Computed values

At the PBEsol on HSE06 geometries level, the point defect Pd_Si in Si-I (charge -1, spin 1/2, about C1 symmetry, nucleus: Pd with 4 Si at 2.31 to 2.36 Å, part of the defect and with the most spin) (remark: transition-metal guests' couplings missed their lab check; not the lowest state that a search found; the ground state is unsure; the orbital term is left out, and may be large) shows a dipolar ¹⁰⁵Pd hyperfine coupling constant T (A∥ = A_iso + 2T) of -13.8 MHz.